r2SCAN run on silicon vacancy near the interface between SiO2 and Si0.75Ge0.25(110) strained to the Si lattice, 8.5 Å into the Si0.75Ge0.25 from interface 2, at a site bonded to 1 Ge + 3 Si (remark: one site in one model; shallow levels aren't counted; a nearby site is lower; a lower state of another sort isn't counted) finished: equilibrium charge state with EF = E_VBM of Si0.75Ge0.25 = 0.00 e, equilibrium charge state with EF at the conduction band edge of Si0.75Ge0.25 = -1 e